Calculated properties

Within r2SCAN+rVV10, monoclinic CoGeMoSe6 [P21/c] is found to have a computed bandgap of 0.00 eV.

pyroxene-type BiGaO3 was studied in r2SCAN+rVV10, where its computed bandgap equals 2.33 eV.

monoclinic ZnFe2S4 [Pc] was studied in HSE06, where its computed bandgap equals 2.24 eV.

Within r2SCANh, cubic ordered Mg3Sb0.5As1.5 [Ia-3] is found to have a computed bandgap of 1.87 eV.

Within r²SCAN, ZnAlN [R3m] (no spin) is found to have a computed bandgap of 0.00 eV.

monoclinic Si3O4N2H2 [C2/c] was studied in HSE06, where its computed bandgap equals 6.50 eV.

Within HSE06, HgZnAs4 [Pc] is found to have a computed bandgap of 1.26 eV.

rhombohedral HfSe [R-3m] (no spin) was studied in r2SCAN+rVV10, where its computed bandgap equals 0.00 eV.

rhombohedral Mg2FeReO6 [R3] was studied in r2SCAN+U, where its computed bandgap equals 0.00 eV.

Within HSE06, rhombohedral Be6ZnC2N2 [R-3m] is found to have a computed bandgap of 2.62 eV.

Within HSE06, orthorhombic Cs2ZnSn [Cmcm] is found to have a computed bandgap of 1.06 eV.

Within r2SCAN+U, rhombohedral TiNb2O5 [R-3] is found to have a computed bandgap of 0.19 eV.

Within r2SCAN+U+rVV10, monoclinic Y2CoSnO6 [P21/m] is found to have a computed bandgap of 3.03 eV.

Within r²SCAN, CaCu5-type LaCo5 [P6/mmm] is found to have a computed bandgap of 0.00 eV.

Within HSE06, cubic LiCuMn3Se4 [P-43m] is found to have a computed bandgap of 3.08 eV.

Within r²SCAN, tetragonal ZnGeF4 [I-4] is found to have a computed bandgap of 4.58 eV.